DFT results

An interstitial O atom (O_i) in monoclinic B4C (Cm, #8) was studied in hybrid DFT (HSE06), where its nearest-neighbor O-B distance (charge state 0) equals 1.38 Å.